* Ge2ZrTiO6 (space group R3m, No. 160): MACE-MPA-0 (machine-learned potential) (remark: without LO-TO splitting) highest zone-center phonon frequency 713 cm⁻¹